[HSEsol] aluminum orthoniobate (AlNbO4) (Pnc2), (010) facet, 9.2 Å film: theoretical band gap Eg = 4.30 eV
[HSEsol] diamond cubic elemental silicon(111) surface (Fd-3m), 9.5 Å film, hydrogen-capped: theoretical band gap Eg = 1.73 eV; vs measured: bulk Si (cubic, Fd-3m): band gap = 1.11 eV
[HSE06 hybrid DFT] MoSSe3W (Cm), two-dimensional structure, 1 layer: theoretical band gap Eg = 2.09 eV
[WC] ReW2, film, in (001) orientation,, about 13 Å thick ({110} on the underlying cubic axes), with Nb for the outermost W: theoretical band gap Eg = 0.00 eV